rhombohedral Al2AsSb (R3m, No. 160); LDA (remark: doubtful: it includes the strain energy of another functional's geometry); formation enthalpy -0.29 eV per atom
tetragonal AlB2N3(100) slab (I-4m2, No. 119), 4.1 Å thick film; PBEsol; EA 5.27 eV
orthorhombic Sc4AlInN6(010) slab (Pmmn, No. 59), 14.2 Å thick film; PBE; E_surf 2.46 J/m^2
RuCuAl4 (P4/mmm), neutral Al interstitial, 24-atom cell; r²SCAN; largest displacement of a host atom 0.059 Å
D022 NbPd3(100) slab (I4/mmm, No. 139), 5.8 Å thick film; PBEsol; work function Φ 4.67 eV
TiAl3 (C2/m), Sc substituting for Ti, 1 in 6; PW91; density of states within about 0.4 eV of the Fermi energy 0.590 states/eV per atom
tetragonal Mo3WPt6Au6 (I4mm, No. 107); EAM (force field); bulk modulus B_0 173 GPa
Fe (Fm-3m), (111) surface, 5.9 Å film; PW91 (remark: doubtful: it includes the strain energy of another functional's geometry); E_surf 2.63 J/m^2; vs expt.: Fe (Im-3m): mean surface energy 2 J/m²
orthorhombic AgCoAlO3 (Imm2, No. 44); CHGNet 0.3.0 (machine-learned potential) (remark: not the ground state); G_VRH 20.86 GPa; Young's modulus (Voigt–Reuss–Hill average) 58.72 GPa; maximum zone-centre vibrational frequency of the computational cell 646.8 1/cm; Poisson's ratio (Voigt–Reuss–Hill average) 0.408; v_L (polycrystal) 4.843 km s⁻¹; transverse sound velocity v_t of the polycrystalline aggregate 1.913 km s⁻¹
HfZrN2 (C2/m); PET-OMAD-S (machine-learned potential); lowest optical phonon frequency at Γ (imaginary shown as negative) 125.0 1/cm
orthorhombic TiNbGa2(110) slab (Pmmm, No. 47), 9.1 Å thick film; PW91; density of states within about 0.2 eV of the Fermi energy 0.820 states/eV per atom
CuPt-type InGaP2; HSE06@PBE; theoretical E_g (direct) 1.212 eV; vs expt.: band gap 1.85 eV (CuPt-ordered, 298 K, ordered alloy, smallest gap observed)